Computed values

Cs3GdSb2O6 (space group P-3m1) | DFT (r2SCAN) | Cs 5p orbital occupancy per atom 5.9 | barycentre of the filled part of the Cs 5p band referenced to the valence band edge Ev -7.45 eV | Gd 5d orbital occupancy per atom 1.3 | barycentre of the filled part of the Gd 5d band referenced to the valence band edge Ev -2.94 eV | Gd 4f orbital occupancy per atom 7.1 | barycentre of the filled part of the Gd 4f band referenced to the valence band edge Ev -2.90 eV